Simulation summary

Na$_2$MoTe$_4$O$_{12}$ [C2/c] by DFT (r2SCAN) -> average QTAIM atomic volume of Na 8.6 Å³, average QTAIM atomic volume of Mo 8.9 Å³, average QTAIM atomic volume of Te 17.3 Å³, average QTAIM atomic volume of O 15.0 Å³
RhIrCuGa [F-43m] by DFT (r2SCAN) -> average QTAIM atomic volume of Rh 15.1 Å³, average QTAIM atomic volume of Ir 17.7 Å³, average QTAIM atomic volume of Cu 9.9 Å³, average QTAIM atomic volume of Ga 10.1 Å³
MgIn$_2$Po$_4$ [I-42m] by r²SCAN+rVV10 -> average QTAIM atomic volume of Mg 8.6 Å³, average QTAIM atomic volume of In 27.2 Å³, average QTAIM atomic volume of Po 50.2 Å³
CaAcZnGa [F-43m] by DFT (r2SCAN) -> average QTAIM atomic volume of Ca 15.6 Å³, average QTAIM atomic volume of Ac 29.2 Å³, average QTAIM atomic volume of Zn 30.1 Å³, average QTAIM atomic volume of Ga 35.5 Å³
PbFePuO$_5$ [C2/c] by r²SCAN+U -> average QTAIM atomic volume of Pb 22.6 Å³, average QTAIM atomic volume of Fe 9.9 Å³, average QTAIM atomic volume of Pu 14.7 Å³, average QTAIM atomic volume of O 15.5 Å³
C$_{10}$H$_{16}$N$_4$O$_8$P$_2$ [P-1] by r²SCAN+rVV10 -> average QTAIM atomic volume of C 9.6 Å³, average QTAIM atomic volume of H 3.3 Å³, average QTAIM atomic volume of P 2.9 Å³, average QTAIM atomic volume of O 17.6 Å³, average QTAIM atomic volume of N 14.8 Å³
ZrTiN$_2$ [I4$_1$/amd] by DFT (r2SCAN) -> average QTAIM atomic volume of Zr 10.7 Å³, average QTAIM atomic volume of Ti 8.5 Å³, average QTAIM atomic volume of N 12.2 Å³
C$_7$H$_4$Cl$_5$FOTi [P2$_1$/c] by r²SCAN+rVV10 -> average QTAIM atomic volume of Ti 8.1 Å³, average QTAIM atomic volume of H 6.0 Å³, average QTAIM atomic volume of C 9.8 Å³, average QTAIM atomic volume of O 13.8 Å³, average QTAIM atomic volume of Cl 30.6 Å³, average QTAIM atomic volume of F 17.1 Å³
La2Ni3PdP4 [P-4m2] by DFT (r2SCAN) -> average QTAIM atomic volume of La 19.3 Å³, average QTAIM atomic volume of Ni 12.2 Å³, average QTAIM atomic volume of Pd 16.6 Å³, average QTAIM atomic volume of P 17.2 Å³
Ca$_2$Pd$_3$CuSb$_4$ [P-4m2] by DFT (r2SCAN) -> average QTAIM atomic volume of Ca 15.2 Å³, average QTAIM atomic volume of Pd 23.1 Å³, average QTAIM atomic volume of Cu 16.4 Å³, average QTAIM atomic volume of Sb 26.9 Å³
ScTa2S4 [Imm2] by DFT (r2SCAN) -> average QTAIM atomic volume of Sc 12.3 Å³, average QTAIM atomic volume of Ta 13.5 Å³, average QTAIM atomic volume of S 22.3 Å³
Na$_2$ZnMnO$_4$ [P2/m] by r²SCAN+U -> average QTAIM atomic volume of Na 7.6 Å³, average QTAIM atomic volume of Zn 8.8 Å³, average QTAIM atomic volume of Mn 7.0 Å³, average QTAIM atomic volume of O 12.8 Å³
Ca$_2$MgPt$_2$In$_3$ [Cm] by DFT (r2SCAN) -> average QTAIM atomic volume of Ca 14.5 Å³, average QTAIM atomic volume of Mg 8.0 Å³, average QTAIM atomic volume of Pt 31.9 Å³, average QTAIM atomic volume of In 26.6 Å³
Sr4Bi2O9 [P21/c] by DFT (r2SCAN) -> average QTAIM atomic volume of Sr 16.7 Å³, average QTAIM atomic volume of Bi 12.9 Å³, average QTAIM atomic volume of O 15.4 Å³
Hf$_5$ZnSn$_3$ [P6$_3$/mcm] by DFT (r2SCAN) -> average QTAIM atomic volume of Hf 16.6 Å³, average QTAIM atomic volume of Zn 18.8 Å³, average QTAIM atomic volume of Sn 27.6 Å³
TaNiAu [C2/m] by DFT (r2SCAN) -> average QTAIM atomic volume of Ta 13.7 Å³, average QTAIM atomic volume of Ni 12.8 Å³, average QTAIM atomic volume of Au 18.6 Å³
weberite Sr$_2$Sb$_2$O$_7$ by DFT (r2SCAN) -> average QTAIM atomic volume of Sr 16.4 Å³, average QTAIM atomic volume of Sb 9.1 Å³, average QTAIM atomic volume of O 14.2 Å³
CoGaAl$_2$ [Cmcm] by DFT (r2SCAN) -> average QTAIM atomic volume of Co 21.2 Å³, average QTAIM atomic volume of Ga 15.6 Å³, average QTAIM atomic volume of Al 9.3 Å³
La$_3$AgAu [Cmcm] by DFT (r2SCAN) -> average QTAIM atomic volume of La 28.1 Å³, average QTAIM atomic volume of Ag 30.1 Å³, average QTAIM atomic volume of Au 33.8 Å³
NiRh2PtAl4 [R-3m] by DFT (r2SCAN) -> average QTAIM atomic volume of Ni 16.2 Å³, average QTAIM atomic volume of Rh 22.3 Å³, average QTAIM atomic volume of Pt 23.8 Å³, average QTAIM atomic volume of Al 5.3 Å³
Hf$_2$Ti$_4$Al$_3$C$_3$ [C2/c] by DFT (r2SCAN) -> average QTAIM atomic volume of Hf 14.7 Å³, average QTAIM atomic volume of Ti 9.8 Å³, average QTAIM atomic volume of Al 22.0 Å³, average QTAIM atomic volume of C 13.1 Å³
Ti$_3$Mn$_2$RuSi$_3$ [Amm2] by DFT (r2SCAN) -> average QTAIM atomic volume of Ti 9.9 Å³, average QTAIM atomic volume of Mn 13.1 Å³, average QTAIM atomic volume of Ru 18.6 Å³, average QTAIM atomic volume of Si 16.5 Å³
Mg$_4$CuZn [I422] by DFT (r2SCAN) -> average QTAIM atomic volume of Mg 10.2 Å³, average QTAIM atomic volume of Cu 34.9 Å³, average QTAIM atomic volume of Zn 35.5 Å³
MgZrBi [P4/nmm] by DFT (r2SCAN) -> average QTAIM atomic volume of Mg 8.4 Å³, average QTAIM atomic volume of Zr 21.2 Å³, average QTAIM atomic volume of Bi 43.8 Å³